Crystal; Case; Functional; Remark; Result
H-terminated Si(100)-(2×1) (one H per dimer atom); "band of the bend of SiH bonded to three Si (the higher in wavenumber of 2 such; one mode per cell) at the reacting site after the step Si-H* + Ir(acac)3 → Si-Ir(acac)2* + Hacac, 1.2 nm² surface cell"; r2SCAN+rVV10; the product may have lower forms; "harmonic frequency 683 cm-1; harmonic frequency ω of the deuterated analog (D for H) 500 cm-1"
h-BN; B antisite on the N site (B_N), at the measured lattice, charge +1, spin 1/2, about C1 symmetry, nucleus: B with 3 N at 1.44 to 1.46 Å, 3.83 Å from the atom with the most spin; HSE06; "the state is in doubt; in a test radical the isotropic part was over 25% off the all-electron value"; "isotropic ¹¹B hyperfine coupling constant 11.2 MHz; axial part b of the boron-11 hyperfine tensor (where A∥ = a + 2b) 1.90 MHz"
GaSb (F-43m) with C on 1.56% of the Sb sites (2.7×10²⁰ cm⁻³); periodic array of neutral dopants, at the undoped r2SCAN+rVV10 lattice, no spin-orbit coupling; r²SCAN; the same calculation in HSE06 missed its lab check; "absorption-edge blueshift 0.194 eV; hole optical effective mass 0.311 m₀; unscreened plasma energy ħω_p 1.10 eV"
antiferrodistortive SrTiO₃; Re incorporated on the Ti sublattice (Re_Ti), charge +2, spin 1/2, about C1 symmetry, nucleus: O with 1 Re at 1.91 Å, 1 Ti at 2.09 Å and 2 Sr at 2.73 Å, 1.91 Å from the atom with the most spin, mean of 2 alike; DD-PBE0 on HSE06 geometries; some of the distortion may be the host's own; "¹⁷O isotropic hyperfine coupling constant -3.08 MHz; electron–nuclear dipolar coupling constant T for ¹⁷O (A∥ = A_iso + 2T) -13.0 MHz; ¹⁷O NQCC -2.72 MHz; Voronoi atomic spin population ρ 0.082 electrons"